Simulation summary

Within r2SCAN molecular dynamics, one impact of a neutral 50 eV Xe atom on fluorinated monoclinic HfO2(-111) surface with 18.3 F atoms per nm² (incident along the surface normal, aim point 0.1 Å from the topmost Hf, trajectory 0.54 Å from F (1.8 Å above the top) and 0.10 Å from a top Hf, T = 0 K) (remark: not checked against measurements; a longer run might end differently; one trajectory, not a mean) is found to have a number of bonds of the slab remaining broken among retained atoms, after relaxation of 13 and a number of new bonds in the slab between the atoms that remain, after relaxing of 7. Within r2SCAN molecular dynamics, one impact of a neutral 25 eV H atom on H-passivated 2×1 Si(100) surface with each dimer atom capped by a single H (normal incidence, b = 1.92 Å and 0.14 Å to Si atoms at 1.2 Å and 2.5 Å below the top respectively, Ts = 0 K) (remark: not checked against measurements; the pseudopotentials make the closest collision's repulsion too low; one trajectory, not a mean) is found to have a number of target bonds broken and not re-formed of 0.00.